Simulation summary

DFT (r2SCAN) run on monoclinic SnTaNbO₆ (Cm) finished: D_calc = 6.06 g cm⁻³